DFT results

formula & space group & system & method & remark & result \\
\hline
Ti5Si3 & P63/mcm, hexagonal & interstitial Ge atom & r2SCAN & not checked against measurements; it pushes an atom of Si off its site & dissolution energy of Ge, referenced to bulk Ge -0.10 eV \\
TiB2 & P6/mmm, hexagonal & interstitial Mg atom & PBEsol on r2SCAN geometries & not checked against measurements; may not be converged with the cell's size; it pushes an atom of B off its site & dissolution energy of Mg, referenced to bulk Mg 11.77 eV \\
a-InGaZnO4 & - & one Kr atom, most stable site in a single supercell, center 2.12 Å from the nearest unperturbed host atom, shortest guest–host distance d(Kr–Zn) = 2.74 Å & PBE0-D3(BJ) on r2SCAN+rVV10 geometries & not checked against measurements; a learned potential made the glass; bonds of the glass change & gas insertion energy E_ins (w.r.t. the free gas, negative for binding) 1.08 eV \\
Ni3Si & Pm-3m & Mo on Ni's site & optB86b-vdW on r2SCAN geometries & not checked against measurements & Mo impurity formation energy, referenced to bulk Mo and bulk Ni 1.60 eV \\
Mo & Im-3m, cubic & substitutional Os & r2SCAN & not checked against measurements & dissolution energy of Os, referenced to bulk Os 0.51 eV \\
ZrSi2 & Cmcm, orthorhombic & V_Zr–F complex, F with 1 Si neighbours, host Si displaced off lattice sites, vacancy formation included, F from F2 gas, removed Zr referenced to the pure element & PBEsol on rescaled r2SCAN geometries & not checked against measurements & heat of solution without zero-point correction 1.66 eV; solution energy including r2SCAN zero-point energy 1.69 eV \\
V2N & P-31m & Rh on N's site, the lowest of the inequivalent sites, rich limits set by the pure elements or spontaneous vacancies, ignoring other compounds & RPBE on r2SCAN geometries & not checked against measurements & solution energy of Rh under V-rich conditions, relative to bulk Rh 2.88 eV; solution energy of Rh under N-rich conditions, relative to bulk Rh 5.43 eV \\
NbC & Fm-3m, cubic & substitutional Ag impurity at the C site & optB86b-vdW on r2SCAN geometries & not checked against measurements & Ag impurity formation energy, referenced to bulk Ag and diamond 4.70 eV \\
RuO2 & P42/mnm & S trapped at a vacancy of Ru, S next to 3 O, including the vacancy's formation, S taken from H2S with release of H2, removed Ru referred to the pure element & r2SCAN+rVV10 on rescaled r2SCAN geometries & not checked against measurements; run without spin, though r2SCAN would give the crystal moments & heat of solution without zero-point correction 2.76 eV; solution energy including r2SCAN zero-point energy 2.72 eV \\
RhAl & Pm-3m, cubic & substitutional W impurity at the Al site, chemical potentials bounded by the elemental phases or spontaneous vacancy formation, competing compounds not considered & optB86b-vdW on r2SCAN geometries & not checked against measurements & solution energy of W under Rh-rich conditions, relative to bulk W 1.70 eV; solution energy of W under Al-rich conditions, relative to bulk W 3.43 eV \\
Nb & Im-3m, cubic & B bound to a monovacancy, B coordination: 11 Nb, incl. E_f(vacancy), B source: B2H6, H2 released & RPBE on rescaled r2SCAN geometries & not checked against measurements & heat of solution without zero-point correction 1.60 eV; solution energy including r2SCAN zero-point energy 1.20 eV \\
W2C & P-31m, trigonal & V_C–N complex, energetically preferred C site, N adjacent to 6 W, includes forming the vacancy, N2 gas as the nitrogen source, removed atom going to pure carbon & RPBE on rescaled r2SCAN geometries & not checked against measurements & heat of solution without zero-point correction 0.41 eV; solution energy including r2SCAN zero-point energy 0.43 eV \\
CoSi2 & Fm-3m, cubic & substitutional vanadium impurity at the Si site & optB86b-vdW on r2SCAN geometries & not checked against measurements & V impurity formation energy, referenced to bulk V and bulk Si 0.07 eV \\
TaC & Fm-3m, cubic & V_Ta–P complex, P neighboring 3 C, incl. Ta vacancy formation, μ_P from PH3 with H2 as product, μ_Ta from pure Ta & r2SCAN & not checked against measurements & heat of solution without zero-point correction 4.66 eV; dissolution energy including zero-point vibrational energy 4.48 eV \\
NbAl3 & I4/mmm, tetragonal & substitutional Sc impurity at the Al site, most stable of the symmetry-inequivalent sites, chemical-potential limits from the pure elements or the onset of spontaneous vacancies, other compounds neglected & optB86b-vdW on r2SCAN geometries & not checked against measurements & solution energy of Sc under Nb-rich conditions, relative to bulk Sc -0.06 eV; solution energy of Sc under Al-rich conditions, relative to bulk Sc 0.50 eV \\
Ta2AlC & P63/mmc, hexagonal & substitutional Os impurity at the Al site & PBEsol on r2SCAN geometries & not checked against measurements & Os impurity formation energy, referenced to bulk Os and bulk Al 1.25 eV \\
amorphous HfAl2O5 & - & one H2 molecule, at one cell's lowest site, centred 2.3 Å from the nearest atom of the undisturbed glass, closest contact H to O 2.27 Å & rev-vdW-DF2 on r2SCAN+rVV10 geometries & not checked against measurements; a learned potential made the glass; for the intact gas, which may also react with the glass & gas insertion energy E_ins (w.r.t. the free gas, negative for binding) 0.33 eV \\
WC & P-6m2 & interstitial Ar, most stable site, Ar takes a site of C and pushes that atom out, Ar next to 6 W and 9 C, host C displaced off the lattice sites, Ar taken from Ar gas & r2SCAN & not checked against measurements; the small cell strains the interstitial, raising its energy & heat of solution without zero-point correction 16.60 eV; dissolution energy including zero-point vibrational energy 16.66 eV \\
Ti3SiC2 & P63/mmc, hexagonal & substitutional Zn impurity at the Ti site, lowest-energy inequivalent site & RPBE on r2SCAN geometries & not checked against measurements & Zn impurity formation energy, referenced to bulk Zn and bulk Ti 3.62 eV \\
Ta2N & P-31m, trigonal & substitutional Be impurity at the Ta site, chemical potentials bounded by the elemental phases or spontaneous vacancy formation, competing compounds not considered & PBEsol on r2SCAN geometries & not checked against measurements & solution energy of Be under Ta-rich conditions, relative to bulk Be 2.30 eV; solution energy of Be under N-rich conditions, relative to bulk Be 0.72 eV \\
TaN & P-62m, hexagonal & substitutional Mg impurity at the Ta site, most stable of the symmetry-inequivalent sites, chemical-potential limits from the pure elements or the onset of spontaneous vacancies, other compounds neglected & optB86b-vdW on r2SCAN geometries & not checked against measurements; may not be converged with the cell's size & solution energy of Mg under Ta-rich conditions, relative to bulk Mg 0.51 eV; solution energy of Mg under N-rich conditions, relative to bulk Mg -2.18 eV \\
an extra Ir atom in amorphous Na2Si2O5 & - & charge +2, Fermi level at mid-gap, mean over cells' lowest sites & r2SCAN & not checked against measurements; a learned potential made the glass & dissolution energy relative to bulk Ir 3.47 eV; formation energy with μ_Ir set to the energy of an isolated Ir atom -3.63 eV \\
NbSi2 & P6222 & interstitial Rh & RPBE on r2SCAN geometries & not checked against measurements & dissolution energy of Rh, referenced to bulk Rh 1.86 eV \\
single interstitial Sb atom in a-Si3N4 & - & charge state 0, averaged over the lowest-energy site in each cell & r2SCAN+rVV10 on r2SCAN geometries & not checked against measurements; a learned potential made the glass; charge or spin leaves the guest in some cells; the guest binds to a flaw of the glass in some cells & formation energy with μ_Sb set to the energy of an isolated Sb atom 0.18 eV \\
extra iridium atom in organosilicate glass (SiCOH) in which every Si bears one methyl group & - & defect charge +1, E_F at mid-gap, mean over cells (lowest-energy site in each) & DD-PBE0 on r2SCAN geometries & not checked against measurements; the glass is a bond-switching model & formation energy with μ_Ir set to the energy of an isolated Ir atom -1.77 eV \\
single interstitial Ta atom in a-Si2N2O & - & defect charge +3, E_F at mid-gap, mean over cells (lowest-energy site in each) & PBEsol on r2SCAN geometries & not checked against measurements; a learned potential made the glass; the guest binds to a flaw of the glass in some cells; this method may prefer other sites & dissolution energy relative to bulk Ta 4.55 eV; formation energy with μ_Ta set to the energy of an isolated Ta atom -4.39 eV \\
single interstitial In atom in a-Zr2Al2O7 & - & defect charge +3, E_F at mid-gap, mean over cells (lowest-energy site in each) & HSE06 on r2SCAN geometries & not checked against measurements; a learned potential made the glass & formation energy with μ_In set to the energy of an isolated In atom -2.22 eV \\
TiSi2 & Cmcm, orthorhombic & substitutional Cr impurity at the Si site, most stable of the symmetry-inequivalent sites, chemical-potential limits from the pure elements or the onset of spontaneous vacancies, other compounds neglected & r2SCAN & not checked against measurements & solution energy of Cr under Ti-rich conditions, relative to bulk Cr 0.21 eV; solution energy of Cr under Si-rich conditions, relative to bulk Cr 0.92 eV \\
PtAl2 & Fm-3m & Ca on Al's site, rich limits set by the pure elements or spontaneous vacancies, ignoring other compounds & PBEsol on r2SCAN geometries & not checked against measurements & solution energy of Ca under Pt-rich conditions, relative to bulk Ca -0.19 eV; solution energy of Ca under Al-rich conditions, relative to bulk Ca 1.11 eV \\
MoSi2 & I4/mmm, tetragonal & substitutional Cr impurity at the Mo site, chemical potentials bounded by the elemental phases or spontaneous vacancy formation, competing compounds not considered & r2SCAN & not checked against measurements; may not be converged with the cell's size & solution energy of Cr under Mo-rich conditions, relative to bulk Cr 0.90 eV; solution energy of Cr under Si-rich conditions, relative to bulk Cr -0.51 eV \\
single interstitial Ti atom in a-Ta39Al14N47 & - & optimized from starting points in the largest free-volume pockets, avg. over sites & PBEsol on r2SCAN geometries & not checked against measurements; a learned potential made the glass & dissolution energy relative to bulk Ti -0.43 eV \\
ZrN & Fm-3m, cubic & substitutional Ga impurity at the N site & optB86b-vdW on r2SCAN geometries & not checked against measurements & dissolution energy of Ga with bulk Ga and N2 as reference states 6.61 eV \\